First-principles data

We ran DFT (r2SCAN) on an O atom (bonded to 1 In, 1 Ga and 1 Zn; 3.49 Å from the defect) at interstitial H (charge -1; as a hydroxyl; nearest metals Ga at 2.5 Å, Zn at 2.7 Å, In at 3.0 Å, In at 3.2 Å and Zn at 3.6 Å) in am-InGaZnO4 (remark: not checked against measurements; a learned potential made the glass; metals trap two of the electrons, and in HSE06 such forms are almost never as stable as charge +1; includes a lasting rearrangement of the glass; without the cell's charged background, about 0.2 eV higher per unit of positive charge; with the core hole its sign may differ) and found that its O 1s BE shift (initial state only) vs. mean O BE of the defect-free film is -0.02 eV and its initial-state chemical shift of the O 1s XPS binding energy from the same atom's defect-free value is -0.16 eV.